r2SCAN+rVV10 predicts that a SnIn₂Se(101) slab [I4̄2d] (outermost layer a half-occupied layer of In, subsurface Se, In and Se and, on the other side, outermost layer a half-occupied layer of In, subsurface Sn, In and Sn) has a mean surface energy of 0.58 J/m² and a mean tensile surface stress averaged over directions of 0.7 N/m.

r2SCAN meta-GGA predicts that a GaInTi₄N₂(101̄1) slab [P6̄m2] (outermost layer In, subsurface Ti and, on the other side, outermost layer N, subsurface Ga) has a mean surface energy of 1.84 J/m² and a mean tensile surface stress averaged over directions of 1.3 N/m.

r2SCAN meta-GGA gives an InAgSbS₄(103) slab [Imma] (outermost layer 2 S (out of 3 S), subsurface S and, on the other side, outermost layer S (out of 3 S), subsurface Sb) a mean surface energy of 0.26 J/m² and a mean tensile surface stress averaged over directions of -0.2 N/m.

r2SCAN meta-GGA predicts that a V₆Cu₂O₁₅(001) slab [P1̄] (outermost layer 2 V, subsurface 2 O and, on the other side, outermost layer Cu, subsurface Cu and 2 O) has a mean surface energy of 0.76 J/m² and a mean tensile surface stress averaged over directions of 0.4 N/m.

r2SCAN+rVV10 gives a Hg₂GeSiAs₄(101) slab [I4̄] (outermost layer As, subsurface Ge and, on the other side, outermost layer Hg, subsurface As) a mean surface energy of 0.71 J/m² and a mean tensile surface stress averaged over directions of 0.0 N/m.

r2SCAN meta-GGA gives a Ga₆Fe₆Y(101) slab [Immm] (outermost layer Ga, subsurface Ga and 4 Fe and, on the other side, outermost layer YFe₂Ga₂, subsurface Ga) a mean surface energy of 1.65 J/m² and a mean tensile surface stress averaged over directions of 0.5 N/m.

r2SCAN meta-GGA gives a Ti₄Ca₄O₁₁(100) slab [P1] (outermost layer 2 O, subsurface O and, on the other side, outermost layer O, subsurface O and O) a mean surface energy of 1.13 J/m² and a mean tensile surface stress averaged over directions of 1.2 N/m.

r2SCAN meta-GGA predicts that the (110) surface of BeSiAsP [Cc] (ending in half a plane of As over Be) has a mean surface energy of 1.22 J/m², an empty surface states below conduction bottom of 0.76 eV and a mean tensile surface stress averaged over directions of 3.0 N/m.

r2SCAN meta-GGA gives a Zn₃Hf₃N(110) slab [Fd3̄m] (outermost layer Zn, subsurface 2 Hf and, on the other side, outermost layer Hf₂Zn₃N, subsurface Zn) a mean surface energy of 2.07 J/m² and a mean tensile surface stress averaged over directions of 2.0 N/m.

r2SCAN+rVV10 predicts that a GaIn₃Sb₄(101) slab [I4̄2m] (outermost layer a half-occupied layer of Sb, subsurface In) has a mean surface energy of 0.69 J/m² and a mean tensile surface stress averaged over directions of 1.1 N/m.

r2SCAN+rVV10 predicts that a Ge₂TeSe(001) slab [Pm] (outermost layer Te, subsurface Ge and, on the other side, outermost layer Ge, subsurface Se) has a mean surface energy of 0.34 J/m² and a mean tensile surface stress averaged over directions of 0.0 N/m.

r2SCAN meta-GGA gives a tetragonal SnSrO₃(001) slab (outermost layer SrO, subsurface SnO₂ and, on the other side, outermost layer SnO₂, subsurface SrO) a mean surface energy of 1.30 J/m², a filled surface states above valence top of 0.16 eV, an empty surface states below conduction bottom of 0.81 eV and a mean tensile surface stress averaged over directions of 1.9 N/m.

r2SCAN meta-GGA predicts that a defect chalcopyrite Ga₂ZnSe₄(110) slab [I4̄] (outermost layer a half-occupied layer of GaSe₂, subsurface Se) has a mean surface energy of 0.56 J/m², a filled surface states above valence top of 0.70 eV and a mean tensile surface stress averaged over directions of 0.1 N/m.

r2SCAN meta-GGA predicts that the (001) surface of TiCrAl6 [P4/mmm] (ending in CrAl over 2 Al and, on the other side, ending in 2 Al over TiAl) has a mean surface energy of 1.75 J/m² and a mean tensile surface stress averaged over directions of -0.6 N/m.

r2SCAN+rVV10 predicts that the (001) surface of BiAs3S6 [P21/m] (ending in S over As and S and, on the other side, ending in S over As, S and As) has a mean surface energy of 0.23 J/m², an empty surface states below conduction bottom of 0.39 eV and a mean tensile surface stress averaged over directions of 0.1 N/m.

r2SCAN meta-GGA predicts that the (010) surface of Y4Ni3Cu [Pmm2] (ending in Y2Ni2 over Y2NiCu and, on the other side, ending in Y2NiCu over Y2Ni2) has a mean surface energy of 1.32 J/m² and a mean tensile surface stress averaged over directions of 0.6 N/m.